First-principles data

- tetragonal Al4Mn5Ta (P4/mmm, no. 123): r²SCAN Ta-5d N(E_F) per eV per Ta atom 0.53, Mn-3d N(E_F) per eV per Mn atom 0.43, Al-3p N(E_F) per eV per Al atom 0.21
- Mn5PdPt4 (Pmmm): r²SCAN Mn-3d N(E_F) per eV per Mn atom 0.042, Pd-4d N(E_F) per eV per Pd atom 0.026, Pt-5d N(E_F) per eV per Pt atom 0.031
- orthorhombic IrLa2Sn (Cmcm, no. 63): r²SCAN La-5d N(E_F) per eV per La atom 0.48, La-4f N(E_F) per eV per La atom 0.059, Ir-5d N(E_F) per eV per Ir atom 0.16, Sn-5s N(E_F) per eV per Sn atom 0.022, Sn-5p N(E_F) per eV per Sn atom 0.51
- rhombohedral Ag16InSr2 (R3m, no. 160): r²SCAN Sr-4d N(E_F) per eV per Sr atom 0.50, Ag-4d N(E_F) per eV per Ag atom 0.046, In-5s N(E_F) per eV per In atom 0.11, In-5p N(E_F) per eV per In atom 0.83
- tetragonal Au3Cu4Pt (I4/mmm, no. 139): r²SCAN Pt-5d N(E_F) per eV per Pt atom 0.25, Cu-3d N(E_F) per eV per Cu atom 0.11, Au-5d N(E_F) per eV per Au atom 0.065
- trigonal N2PU2 (P-3m1, no. 164): r²SCAN U-6d N(E_F) per eV per U atom 0.060, U-5f N(E_F) per eV per U atom 1.25, P-3p N(E_F) per eV per P atom 0.041, N-2p N(E_F) per eV per N atom 0.012
- Ba3PtAs (P21/c): r²SCAN+rVV10 Ba-5d N(E_F) per eV per Ba atom 0.45, Pt-5d N(E_F) per eV per Pt atom 0.064, As-4s N(E_F) per eV per As atom 0.013, As-4p N(E_F) per eV per As atom 0.21
- orthorhombic Rh3W (Pmmn, no. 59): r²SCAN W-5d N(E_F) per eV per W atom 0.33, Rh-4d N(E_F) per eV per Rh atom 0.94